Calculated properties

Formula, Symmetry, Case, Functional, Remark, Result
a-InGaZnO (In:Ga:Zn = 2:3:1), -, "interstitial H (charge 0; as H on metal; nearest metals Zn at 1.9 Å, Zn at 1.9 Å, In at 2.8 Å, In at 3.0 Å and Ga at 3.2 Å)", DFT-r2SCAN, not checked against measurements; a learned potential made the glass; this form is never the stable one in HSE06, "square root of the second central moment of the full EPR spectrum due to In, Ga and H hyperfine interactions 14.8 mT; RMS field spread σB of the whole In, Ga and H EPR hyperfine pattern about its center of gravity (largest single-nucleus contribution excluded) 6.5 mT; spin delocalization (participation ratio, fraction of the ~170-atom cell) 0.055"
ligand-exchange equilibrium [Al(H₂O)₆]³⁺ + SO₄²⁻ ⇄ [Al(SO₄)(H₂O)₅]⁺ + H₂O in aqueous medium, -, "ligand, in any protonation state: sulfate", ωB97M-V/SMD//B3LYP-D4 with 12 explicit outer waters plus a DLPNO-CCSD(T) correction found without them, the same calculation in ωB97M-V/SMD missed its lab check; the method's mean absolute error on like measurements is 2.3 log units, log K for binding at 25 °C 5.1
gas-phase dissociation BMeCl2 → BCl2 + CH3, -, -, CCSD(T)//ωB97X-D3(BJ), not checked against measurements, energy required to break the bond at T = 0 K 4.49 eV
wurtzite GaN, P63mc, "Sn on Ga's site next to a vacancy of Ga, charge -1, spin 1/2, about C1 symmetry, nucleus: Ga with 4 N at 1.92 to 1.96 Å, 1.92 Å from the atom with the most spin, the higher in isotropic coupling's size of 2 such", DFT-HSE06, -, e²qQ/h for ⁶⁹Ga 12.3 MHz; EFG asymmetry parameter η 0.44; Voronoi atomic spin population ρ -0.004 electrons; s-projected spin magnetization within the atom's PAW sphere -0.006 electrons; l = 1 component of the spin population in the atom's PAW sphere -0.011 electrons; Nd↑ − Nd↓ in the atom's PAW sphere 0.009 electrons
diamond-cubic germanium, No. 227, "point defect Al_Ge, dopant-favourable growth limit, (Δμ_Al, Δμ_Ge) = (0, 0) eV with respect to the elements", r2SCAN with HSE06 band edges, an unsure finite-size correction; not checked against measurements, defect formation energy of the -1 charge state for EF at the valence band edge 0.32 eV; formation energy ΔEf with the Fermi level at the center of the bandgap -0.06 eV
OH-terminated amorphous HfO₂ (6.7 OH nm⁻²), -, "reaction [C4H9S]* + Hf(NEtMe)4 → NEtMe* + [C4H9S]Hf(NEtMe)3 (Hf(NEtMe)4 = tetrakis(ethylmethylamido)hafnium) at a full inhibitor layer of butanethiol (bound by BuSH + OH* → C4H9S* + H2O; 3.3 per nm²), less one molecule per cell,, 1.19 nm² surface unit cell, gas-phase pressure of 10 Pa", transition-state theory on ωB97M-V//r2SCAN+rVV10, not checked against measurements; an unconfirmed saddle; one patch of a glass that a learned potential made; with estimated vibrations, "log10 of the surface reaction rate constant relative to the adsorbed state, k in s⁻¹, T = 250 °C -3.4"
reaction [Al(C₄H₄O₆)(H₂O)₄]⁺ ⇌ [Al(C₄H₃O₆)(H₂O)₃] + H₂O + H⁺ in aqueous solution, -, "ligand, in any protonation state: L-tartrate", DLPNO-CCSD(T)/CBS//B3LYP-D4 plus ωB97M-V/SMD solvation with no outer waters and a literature proton hydration energy, the same calculation in ωB97M-V/SMD missed its lab check; the method's mean absolute error on like measurements is 4.4 log units, acid dissociation exponent at 25 °C 0.4
Ti at the Rh(111)/Ti-terminated TiN(111) coincidence interface, -, "one impurity atom per 1.00 nm², near-coincidence match of 16:13 surface cells, in-plane rotation 13.9°, misfit accommodated by straining TiN -0.4% and -0.4%", DFT-r2SCAN, "not checked against measurements; an idealized interface, with no sites tried inside the TiN; the conductor would break within itself first", "fracture-surface segregation energy of a solute from a substitutional site in bulk Rh to the TiN fracture surface, negative if bound 3.15 eV"
ZB gallium monoarsenide, -, "point defect P_Ga, charge +1, spin 1/2, about C3v symmetry, nucleus: As with 1 P at 2.46 Å and 3 Ga at 2.48 to 2.49 Å, with the most spin, mean of 3 alike", r2SCAN on HSE06 geometries, the isotropic part lacks core polarization; in a test radical the isotropic part was over 25% off the all-electron value, isotropic part of the ⁷⁵As hyperfine interaction 244 MHz; axial hyperfine interaction parameter b for ⁷⁵As (where A∥ = a + 2b) 50.6 MHz
borophosphosilicate glass with a 3:2:14 molar ratio of boron to phosphorus to silicon (model composition Si₂₈B₆P₄O₇₅), -, "reaction P-O + NH3 → P-NH2 + H-O of one molecule with one P-O bond, scissile bond 1.56 Å, one site picked for a low-lying TS, P reaction center bound to 4 O, departing O bound to 1 B and 1 P at 110° from the scissile bond", r2SCAN on r2SCAN+rVV10 geometries, "barely checked against measurements; the glass is a bond-switching model; other bonds change too; probably about 0.2 eV too low, to judge by coupled cluster on molecules; the highest of 2 saddles", barrier to reaction from the molecule's energetically most favourable state beside the bond 1.23 eV
isolated neutral Se–Lu atom pair, -, "lowest electronic state found, head-on collision, vs. center-of-mass energy", scalar-relativistic ωB97M-V, not checked against measurements, apsis of the collision at 1000 eV 0.669 Å; apsis of the collision at 3000 eV 0.4924 Å
oxygen vacancy with 2 incorporated fluorine atoms near the interface of amorphous Al₂O₃ on amorphous InGaZn₄O₇, -, "0.7 Å deep in a-Al₂O₃, measured from interface 1", DFT-HSE06, one site in one model, total spin magnetization in charge state 0 0.00 μ_B
fluorine-passivated α-Al₂O₃(0001) with 15.3 fluorine atoms per nm², -, "ligand transfer F* + AlCl(CH3)2 → CH3* + AlFCl(CH3), which hands CH3 to a top Al atom (originally bonded to 3 O and 3 F), lateral cell area of 1.37 nm²", HSE06-D3(BJ)//r2SCAN+rVV10, not checked against measurements; a surface atom is also pulled from its site; the product has a lower form, "overall reaction energy, separated reactants to separated products 2.26 eV; desorption energy of the volatile product 1.76 eV"
2H-aluminium nitride, -, "point defect K_Al, using elemental reference phases for the atomic chemical potentials", rev-vdW-DF2 with HSE06 band edges, not converged with the cell's size; not checked against measurements, formation energy ΔEf with the Fermi level at the center of the bandgap 7.73 eV; q minimizing the formation energy E_f(q) at EF = Eg/2 above the VBM -2 e
Ca₂LiSi₃, No. 58, "relaxed using the r2SCAN functional, c the shortest axis and b the longest", DFT-HSE06, -, "resistivity–mean free path product for transport along a, constant-λ approximation 70.1 ×10⁻¹⁶ Ω m²; (ρ₀λ)_b, constant mean free path 738 ×10⁻¹⁶ Ω m²; resistivity–mean free path product for transport along c, constant-λ approximation 18.4 ×10⁻¹⁶ Ω m²; ρλ product (constant mean free path, from the direction-averaged conductivity) 42.9 ×10⁻¹⁶ Ω m²"
gas-phase reaction V(NtBu)(NMe2)3 → V(NtBu)(NMe2)2 + NMe2, -, -, a collision-limit estimate on CCSD(T)//PBE0-D3(BJ), not checked against measurements, log10 of the upper limit to the high-pressure-limit rate constant (s⁻¹) at 200 °C -13.4; log10 of the upper limit to the high-pressure-limit rate constant (s⁻¹) at 300 °C -7.5; log10 of the upper limit to the high-pressure-limit rate constant (s⁻¹) at 400 °C -3.4
the reaction H2* → 2 H* on Mo(110), -, -, rev-vdW-DF2, this method missed its lab check; it probably has a faster way to split, "transition-state energy relative to the adsorbed reactant 0.07 eV; apparent activation barrier, referenced to the gas-phase reactant -0.33 eV"
α-PbO2-type TiO2 with 2 Ga for Ti and 2 Cl for O in 8 formula units, -, "lowest arrangement found, stress-free", r2SCAN+rVV10, this method missed its lab check; the α-PbO2-type cell is partly reconstructed; these methods wrongly put other TiO2 phases below rutile; the α-PbO2-type cell's phonons weren't tested, total energy referenced to the rutile polymorph 16.9 meV per formula unit
the transition state of the gas-phase protolysis Ru(EtCp)(dmpd) + HCOOH → Ru(EtCp)(HCOO) + Hdmpd, -, "singlet path; Hdmpd: 2,4-dimethyl-1,3-pentadiene, dmpd: 2,4-dimethylpentadienyl", ωB97X-D3(BJ), -, imaginary frequency magnitude 1195 cm⁻¹; r(Ru–H) for the extra bond linking the two reactants 1.90 Å; Ru–H Mayer BO (additional inter-reactant bond) 0.28; Hirshfeld fragment charge (first reactant) 0.16 e
isolated neutral Na–Co atom pair, -, "lowest electronic state found, head-on collision, vs. center-of-mass energy", scalar-relativistic PBE0, not checked against measurements, apsis of the collision at 1 eV 1.813 Å; apsis of the collision at 3 eV 1.616 Å; apsis of the collision at 10 eV 1.347 Å; apsis of the collision at 30 eV 1.101 Å; apsis of the collision at 100 eV 0.849 Å; apsis of the collision at 300 eV 0.617 Å
SiH3(NMe2) adsorbed on bare wurtzite ZnO(10-10), -, "intact molecule, surface coverage 0.75 nm^-2", rev-vdW-DF2//r2SCAN+rVV10, "not checked against measurements; at best metastable, as a reacted form is lower in r2SCAN+rVV10", E_ads (negative for stable adsorption) -1.26 eV
isolated neutral S–Se atom pair, -, lowest electronic state identified, scalar-relativistic r2SCAN, -, HOMO level at 1.8 Å separation -5.47 eV; HOMO level at 2 Å separation -5.99 eV
perovskite SrTiO₃ with 1 substitutional W_Ti and 1 V_Sr in 4 formula units, -, "space group P1, fully optimized lattice, most stable atomic arrangement found", HSE06 on r2SCAN+rVV10 geometries, not checked against measurements, theoretical E_gap 2.62 eV
bare W(110), -, "reaction HfCl4 → HfCl3* + Cl* at a full inhibitor layer of butylamine (bound by BuNH2 → C4H10N* + ½ H2; 6.1 per nm²), 1.48 nm² cell", r2SCAN+rVV10, not checked against measurements, E(adsorbed products) − E(separated reactants) 1.39 eV